Calculated properties

Q: What does DFT (PBE) give for a (100)-oriented monoclinic Ge4S3Se5 surface [C2, No. 5] (slab thickness = 5.1 Å)?
A: The ionization potential is 5.34 eV.

Task: estimate the DFT (PBE) result for CsK3Se6 [Cm].
Answer: K0 13 GPa